* cubic rhodium (Fm-3m), vacancy-mediated migration of silver, on Rh's site, paired with a vacancy of Rh: DFT (r2SCAN) QTAIM (Bader) net atomic charge of Ag at the saddle point 0.07 e, μ(Ag) at the transition state 0.0 Bohr magnetons, saddle-point relaxation volume 1.3 Å³, shortest Ag-Rh interatomic distance at the saddle point 2.68 Å
* hexagonal tungsten carbide (P-6m2), vacancy-mediated migration of silver, on C's site, paired with a vacancy of C: DFT (r2SCAN) Bader charge on Ag in the most stable configuration -0.39 e, magnetic moment of Ag in the lowest-energy state 0.0 Bohr magnetons, ground-state relaxation volume 12.8 Å³, shortest Ag-W distance in the lowest-energy state 2.38 Å, shortest Ag-C distance in the lowest-energy state 2.50 Å
* Mo (Im-3m), Ag on Mo's site at the top of the slip by 1/2[11-1] on (112): DFT (r2SCAN) silver Bader net charge at the nearest site to the fault plane -0.60 e, shortest interatomic distance from Ag at the site adjacent to the fault plane (closest site) 2.726 Å, QTAIM charge of Ag at a site remote from the fault -0.61 e, distance between Ag and its closest neighboring atom, far from the fault 2.789 Å, V_rel (far from the fault) 1.3 Å³
* one silver adatom on free-standing graphene bearing a Stone-Wales defect, where it lands: r2SCAN+rVV10 (remark: the atom heals the defect) QTAIM charge of Ag 0.20 e, Hirshfeld magnetic moment of Ag 0.61 Bohr magnetons, spin moment of the whole cell (N↑ − N↓) 1 Bohr magnetons, d_min(Ag–C) 2.32 Å
* cubic cadmium telluride (F-43m), Ag_Cd at the ISF on the (111) plane, charge -1: DFT (r2SCAN) silver Bader net charge at the nearest site to the fault plane 0.16 e, shortest interatomic distance from Ag at the site adjacent to the fault plane (closest site) 2.795 Å, QTAIM charge of Ag at a site remote from the fault 0.16 e, distance between Ag and its closest neighboring atom, far from the fault 2.791 Å
* orthorhombic titanium disilicide (Fddd), silver interstitial (Ag_i): DFT (r2SCAN) q_Bader(Ag) -1.39 e, atomic magnetic moment of silver 0.0 Bohr magnetons, relaxation volume 28.2 Å³, d_min(Ag-Si) 2.28 Å, d_min(Ag-Ti) 2.65 Å
* hexagonal cobalt (P63/mmc), (0001) cleavage with Ag replacing Co atoms at the fracture plane, 4.78 Ag per nm² or 1 per 4 primitive cells of the plane, neutral cell, cut between atomic planes 1.98 Å apart, with Ag in the crystal before cleaving: DFT (PBEsol) q_Bader(Ag) -0.32 e, d_min(Ag-Co) 2.457 Å, atomic magnetic moment of silver 0.13 Bohr magnetons, length increase ΔL perpendicular to the sheet 0.17 Å
* cubic hafnium nitride (Fm-3m), interstitial silver (Ag_i) diffusion: DFT (r2SCAN) QTAIM (Bader) net atomic charge of Ag at the saddle point 0.10 e, μ(Ag) at the transition state 0.0 Bohr magnetons, saddle-point relaxation volume 27.2 Å³, shortest Ag-N interatomic distance at the saddle point 1.97 Å, shortest Ag-Hf interatomic distance at the saddle point 2.29 Å
* tetragonal titanium trialuminide (I4/mmm), silver substituting for titanium (Ag_Ti): DFT (r2SCAN) q_Bader(Ag) -1.08 e, atomic magnetic moment of silver 0.0 Bohr magnetons, relaxation volume 2.8 Å³, d_min(Ag-Al) 2.71 Å
* silver interstitial in amorphous Ru50Ta50, relaxed from the largest voids, mean over sites: DFT (r2SCAN) (remark: a learned potential made the glass) QTAIM charge of Ag at the equilibrium position -0.60 e, atomic volume of Ag at its relaxed site from Bader analysis 17.0 Å³, Ag magnetic moment at the energy minimum 0.0 Bohr magnetons, minimum interatomic distance to Ag at its resting site 2.62 Å
* one Ag atom on free-standing pristine monolayer 1T-SnS2, where it lands: r2SCAN+rVV10 QTAIM charge of Ag 0.52 e, d_min(Ag–S) 2.55 Å
* trigonal diniobium nitride (P-31m), silver substituting for niobium (Ag_Nb): DFT (r2SCAN) q_Bader(Ag) -0.26 e, atomic magnetic moment of silver 0.0 Bohr magnetons, relaxation volume 2.2 Å³, d_min(Ag-N) 2.35 Å, d_min(Ag-Nb) 2.87 Å
* silver interstitial in amorphous TaC, relaxed from the largest voids, mean over sites: DFT (r2SCAN) (remark: a learned potential made the glass) Bader charge of Ag at the saddle point of the lowest-barrier hop -0.10 e, VB(Ag) at the TS of the lowest-Ea hop 17.2 Å³, magnetic moment on Ag at the transition state for the lowest-energy-barrier hop 0.0 Bohr magnetons, minimum Ag–neighbour separation at the saddle point of the most facile hop 2.19 Å